PBEsol predicts that Cs3H2F in Immm (-0.75% biaxial strain in the (001) plane) has an energy relative to the unstrained cell of 0.279 meV/atom and a mean in-plane stress, positive in tension of -0.209 GPa.
PBEsol predicts that ScPt<sub>2</sub>Zn in No. 139 (-2.25% [100] uniaxial strain) has a lowest optical phonon at the zone centre (negative if imaginary) of 104.2 cm⁻¹.
GW (G₀W₀@r²SCAN) gives Ba<sub>2</sub>Sb<sub>2</sub>O<sub>5</sub> in No. 14 a computed band gap of 3.05 eV.
PBEsol predicts that CoSi in C2/m (on the lattice of PtSi) has a density of states within about 0.2 eV of the Fermi level of 0.815 states/eV per atom and a mean Fermi velocity of 3.475 10⁵ m/s.
r²SCAN predicts that PdCu4 in I4/m (+2.25% uniaxial strain along [001], other dimensions held) has a mean distance to the nearest neighbour of 2.532 Å, a shortest distance from Pd to its first shell of neighbours of 2.598 Å and a longest distance from Pd to its first shell of neighbours of 2.623 Å.
LDA gives 1T-HfSe<sub>2</sub> ([1-100]–[11-20] shear strain: +3.6%) an energy relative to the unstrained cell of 4.635 meV/atom and a shear stress of 1.772 GPa.
HSE06 predicts that BeMg2Zn2Te5 in R3m has a volume of 29.4 Å³ per atom.
GAM gives ordered CdGe<sub>0.5</sub>Si<sub>0.5</sub>N<sub>2</sub> in No. 82 a lowest optical phonon at the zone centre (negative if imaginary) of 117.9 cm⁻¹, a mean electronic relative permittivity of 6.060, a long-wavelength refractive index (mean over directions) of 2.462 and a birefringence (extraordinary less ordinary index) of -0.051.
r²SCAN+D3(BJ) predicts that CrIrTe in No. 63 ([010]–[001] shear strain: +1.2%) has a mean distance to the nearest neighbour of 2.482 Å, a shortest distance from Te to its first shell of neighbours of 2.630 Å and a longest distance from Te to its first shell of neighbours of 2.758 Å.
PBEsol predicts that Hf<sub>3</sub>N<sub>4</sub> in No. 12 (-2.25% equibiaxial strain in (001)) has a lowest optical phonon at the zone centre (negative if imaginary) of 107.0 cm⁻¹.
HSE06 gives ordered In<sub>0.8</sub>Ga<sub>0.2</sub>As<sub>0.8</sub>Sb<sub>0.2</sub> in No. 119 a computed band gap of 0.22 eV.
PET-OMat-S (machine-learned potential) gives ordered Ge<sub>0.625</sub>Si<sub>0.375</sub> in No. 115 an energy of formation of 0.02 eV per atom.
PET-OMAD-S (machine-learned potential) predicts that InGa<sub>2</sub>P<sub>2</sub>Sb in No. 8 (remark: without LO-TO splitting) has a top optical phonon of 353 cm⁻¹.
PET-OMAD-S (machine-learned potential) predicts that ordered SrCd<sub>2</sub>Al<sub>0.5</sub>In<sub>0.5</sub>Si in No. 5 (under 1 GPa) has a volume of 22.7 Å³ per atom.
PBEsol predicts that CaCu2SiAs in I4mm (remark: without LO-TO splitting) has a top optical phonon of 373 cm⁻¹.
r²SCAN gives Pb<sub>3</sub>ZnSTe<sub>2</sub>Se in No. 6 an energy of formation of -0.53 eV per atom.